## Zn2GaAlAs2S2 (Pm), (010) surface
r²SCAN results
surface energy: 0.81 J/m²

## Ti2Fe4AlSiH (0 2 1) surface (Pmmm, No. 47), ISPIN = 1
GGA-PBEsol results
surface energy: 2.82 J/m²

## L10 PtCd (2 0 1) surface
r²SCAN results
surface energy: 1.30 J/m²

## Mg8Zn3GaSe12 (0 1 0) surface (Cm, No. 8)
r²SCAN results
surface energy: 0.47 J/m²